DFT results

Sr2ZnRhO6 (Fm-3m) by HSE06 hybrid DFT => computed band gap 0.96 eV
SrRh2SnSb (P4/nmm) by r2SCAN meta-GGA => largest sphere-integrated spin magnetisation 0.21 μB
La2Pd9Sn4 (P-3m1) by r2SCAN meta-GGA => La 5d orbital occupancy per atom 2.0, mean energy of the filled lanthanum 5d states measured from the Fermi level -2.58 eV, La 4f orbital occupancy per atom 0.2, mean energy of the filled lanthanum 4f states measured from the Fermi level -2.43 eV, Pd 4d orbital occupancy per atom 9.3, mean energy of the filled palladium 4d states measured from the Fermi level -3.13 eV
C3H8NNaO6S (P21/c) by r2SCAN+rVV10 => computed band gap 5.70 eV
Ba2Ti3O8 (C2/m) by r2SCAN meta-GGA => mean Ba Bader volume 25.0 Å3, mean Ti Bader volume 7.0 Å3, mean O Bader volume 14.6 Å3
Ag5Zn7 (C2/m) by r2SCAN meta-GGA => shear modulus μ 26.5 GPa, Young's modulus 73.2 GPa, Poisson ratio 0.38, ρ 8.96 g/cc, bulk modulus B 101 GPa, Ranganathan–Ostoja-Starzewski anisotropy index 0.98
YPd4Au3O12 (Im-3) by r2SCAN meta-GGA => mean Y Bader volume 12.4 Å3, mean Pd Bader volume 11.7 Å3, mean Au Bader volume 16.1 Å3, mean O Bader volume 10.1 Å3
CrIr5 (P-62m) by r2SCAN meta-GGA => total DOS at the Fermi energy calculated with SOC 0.90 per eV per atom, cohesive energy including spin-orbit coupling 6.00 eV/atom